- Ca2TiNbO6 (P4/mmm): DFT-PBE formation energy from the elements -2.95 eV per atom
- SiGeN2O (P2_1, #4): DFT (LDA) formation energy from the elements -1.44 eV per atom
- β-cesium chromium trichloride: DFT-r2SCAN (remark: not the ground state; doubtful: it includes the strain energy of another functional's geometry) formation energy from the elements -1.80 eV per atom
- BaSr2Zr2SnO9 (Cmmm): TPSS (remark: doubtful: it includes the strain energy of another functional's geometry) formation energy from the elements -3.00 eV per atom
- strontium zinc oxysulfide (SrZnOS) (Cmcm, #63): r2SCAN+D3(BJ) formation energy from the elements -2.10 eV per atom
- MgZnSiGeO6 (R3): DFT-PBEsol formation energy from the elements -2.27 eV per atom
- brookite titanium dioxide (Pbca, #61): DFT-PBEsol (remark: doubtful: it includes the strain energy of another functional's geometry) formation energy from the elements -3.13 eV per atom; vs experiment: formation enthalpy -941.8 kJ/mol (brookite, 298 K)
- Ru2Ni2SiGe (P3m1): DFT-PBE formation energy from the elements -0.28 eV per atom
- Co12NbTaTi2 (I4/mmm, #139): SevenNet-0 (machine-learned potential) formation energy from the elements -0.25 eV per atom
- Pt3NiAs8 (R-3, #148): PET-OMat-S (machine-learned potential) formation energy from the elements -0.43 eV per atom
- AlCl3 (C2/m), sheet, 1 layer: PBE+D3 (remark: doubtful: it includes the strain energy of another functional's geometry) formation energy from the elements -1.59 eV per atom
- ordered GaTe0.5S0.5, 2D sheet: PBE+D4 (remark: doubtful: it includes the strain energy of another functional's geometry) formation energy from the elements -0.38 eV per atom
- Ga3TlGe4Te4 (Cm, #8), 2D sheet, 1 layer: PBE+D3(BJ) formation energy from the elements -0.08 eV per atom
- MoTeSe (C2/m, #12): PET-MAD-S 1.6+D3(BJ) (machine-learned potential) formation energy from the elements -0.52 eV per atom
- GeBi2Se2Te2 (R3m): DFT (LDA) formation energy from the elements -0.22 eV per atom
- PtSnSe4 (C2/m, #12): DFT (LDA) (remark: doubtful: it includes the strain energy of another functional's geometry) formation energy from the elements -0.36 eV per atom
- ZrSiN2O (Cm): DFT-PBE (remark: doubtful: it includes the strain energy of another functional's geometry) formation energy from the elements -1.68 eV per atom
- BiSnSbTe4 (R3m, #160), 2D sheet, 1 layer: optB88-vdW (remark: doubtful: it includes the strain energy of another functional's geometry) formation energy from the elements -0.15 eV per atom
- BiSbSeTe2 (C2/m, #12): PET-OMat-S (machine-learned potential) (remark: doubtful: it includes the strain energy of another functional's geometry) formation energy from the elements -0.23 eV per atom
- Ta3Br6Cl2, sheet: DFT-PBEsol formation energy from the elements -1.06 eV per atom
- SnCdMgGeO6 (R3, #146): MACE-MPA-0 (machine-learned potential) formation energy from the elements -1.85 eV per atom
- SiO2 (I-4): SevenNet-0 (machine-learned potential) formation energy from the elements -2.84 eV per atom; vs experiment: SiO2 (alpha, P3121): formation enthalpy -910.94 kJ/mol (298 K)
- WMo2NbSe8 (Pmm2, #25): optB88-vdW (remark: doubtful: it includes the strain energy of another functional's geometry) formation energy from the elements -0.69 eV per atom
- Nb2Ta2Li3NaO12 (Cm, #8): SevenNet-0+D3(BJ) (machine-learned potential) formation energy from the elements -2.46 eV per atom
- nickel germanide (NiGe) (R-3m, #166): DFT (LDA) formation energy from the elements -0.05 eV per atom
- Ti2Zr2HfN5 (C2/m, #12): DFT (LDA) (remark: doubtful: it includes the strain energy of another functional's geometry) formation energy from the elements -2.14 eV per atom
- Mn6NdSiGe5 (P-6m2, #187): MACE-MPA-0 (machine-learned potential) formation energy from the elements -0.34 eV per atom
- GaRhTh (P-62m, #189): DFT-r2SCAN formation energy from the elements -0.96 eV per atom
- InGa2Bi3 (P3m1): DFT-PBEsol formation energy from the elements 0.06 eV per atom
- Mo2W2Ta (C2/m, #12): DFT (LDA) (remark: doubtful: it includes the strain energy of another functional's geometry) formation energy from the elements -0.06 eV per atom
- Mg3ICl5 (P31m, #157): PET-OMAD-S+D3(BJ) (machine-learned potential) formation energy from the elements -1.89 eV per atom
- Ga3P2N (Cmc2_1, #36): MACE-MPA-0 (machine-learned potential) formation energy from the elements -0.32 eV per atom